Compound, Symmetry, System, Theory, Result
monoclinic Gd₂O₁₅W₄, "P2₁/c, #14", neutral O monovacancy, DFT (r2SCAN), net magnetic moment of the vacancy supercell relative to the pristine supercell 0.00 μ_B
monoclinic CdCu₂GeSSe₃, "Cm, #8", -, DFT (r2SCAN), enthalpy of formation -0.44 eV per atom
tetragonal NbTa(101) surface, "P4/nmm, #129", -, DFT (r2SCAN), WF 3.97 eV
TcBe3, P63/mmc, -, DFT (r2SCAN), maximum magnetic moment on an individual atom 0.30 μ_B; saturation magnetisation μ_0M_s 0.12 T; absolute spin polarisation at the Fermi level 12 %; E(lowest non-FM order) − E(FM) 6 meV per magnetic atom
orthorhombic Cu₃S₃Sb(011) surface, "Pnma, #62", -, r2SCAN+rVV10, specific surface energy 0.53 J m⁻²
tetragonal LaMg₂Zn₄, "I4/mmm, #139", -, DFT (r2SCAN), ρ 5.51 g/cm3; decomposition energy (negative if stable) 35 meV atom⁻¹; cohesive energy of the solid 2.14 eV per atom; Fermi-level density of states 0.37 per eV per atom
cubic pyrochlore terbium digermanate, -, O monovacancy, "the study of a defect (r2SCAN+rVV10, against HSE06's band edges)", "formation energy of the defect with the Fermi level at mid-gap, under growth conditions that favour it 0.76 eV"
orthorhombic GeS₄Sn, "Pban, #50", -, r2SCAN+rVV10, ρ 3.67 g/cm3; decomposition energy (negative if stable) 63 meV atom⁻¹; cohesive energy of the solid 3.70 eV per atom
triclinic Al₂MgO₂₄Si₁₀, "P1, #1", -, DFT (r2SCAN), G 15 GPa; Young modulus 42 GPa
Zr4Au2C3, P4/mmm, -, DFT (r2SCAN), B_0 174 GPa
rhombohedral Ir₃O₈(31̄2̄1) surface, "R3̄, #148", slab: large, DFT (r2SCAN), ΔE_H₂O* (r2SCAN) -0.77 eV; ΔE_NH₃* (r2SCAN) -1.49 eV; ΔE_ad(H₂O) − ΔE_ad(NH₃) from DFT with r²SCAN 0.72 eV
orthorhombic As₂BeSr₂, "Pmmn, #59", -, DD-RSH-CAM with spin-orbit coupling, theoretical E_g 0.57 eV
orthorhombic AsCa₃N(001) surface, -, -, DFT (r2SCAN), specific surface energy 0.88 J m⁻²
orthorhombic La₄MgSi₄, "Pnma, #62", -, DFT (r2SCAN), enthalpy of formation -0.56 eV per atom
monoclinic Hf₄K₃N₉Ta₂, "C2/m, #12", -, DFT (r2SCAN), G 86 GPa; Young modulus 213 GPa
Sc2Hf3P6, C2/m, -, DFT (r2SCAN), net spin moment 0.00 μ_B/atom
Lu2Co3Ga, P63/mmc, (10-12) surface, DFT (r2SCAN), specific surface energy 1.65 J m⁻²
GdHO, P4/nmm, -, DFT (r2SCAN), enthalpy of formation -2.37 eV per atom
monoclinic P₂Ra₂S₆(010) surface, "P2₁/c, #14", -, DFT (r2SCAN), specific surface energy 0.29 J m⁻²
monoclinic IrNiO₆Sr₂, "P2₁/c, #14", -, r2SCAN+U, enthalpy of formation -2.01 eV per atom
monoclinic BiNa₃O₄(101̄) surface, "P2/c, #13", against: water, band alignment in G0W0 (on r2SCAN's bands), "IP (G0W0) 6.82 eV; E_vac − E_CBM (G_0W_0) 3.52 eV; G₀W₀ band-edge margin for HER at pH 7 0.51 eV; E(O2/H2O) − E_VBM (G0W0, pH 7) 1.57 eV; lesser of the water reduction and oxidation margins at pH 7 from G_0W_0 band edges of the most stable face 0.51 eV"
rhombohedral BiO₃Zn, "R3, #146", -, hybrid DFT (HSE06), average volume per atom 12.8 Å3/atom
rhombohedral Al₇Fe₃₅Ga₂Si₂₆, "R3̄, #148", -, DFT (r2SCAN), net spin moment 0.00 μ_B/atom
triclinic O₁₆ReVW₂Zr₂, "P1̄, #2", -, hybrid DFT (HSE06), theoretical E_g 2.28 eV